Compound	Case	Functional	Remark	Interatomic distance from the attacked Hf center to the leaving-group O [angstrom]	Hf(attacked)–F(molecule) distance [angstrom]	r(F_mol···H_transferred) [angstrom]	Distance between the leaving-group oxygen and the transferring hydrogen [angstrom]
glassy La$_{2}$Hf$_{2}$O$_{7}$	reaction Hf-O + HF → Hf-F + H-O of one molecule with one Hf-O bond, at one 2.27 Å bond picked for a low transition state, with the attacked Hf bonded to 6 O, and the leaving O to 2 Hf and 2 La at angles of 90°, 97° and 171° to the bond, in the product	r2SCAN+rVV10	a learned potential made the glass; other bonds change too; the molecule falls apart with no barrier; the attacked bond doesn't fully break	2.43	2.36	2.48	0.99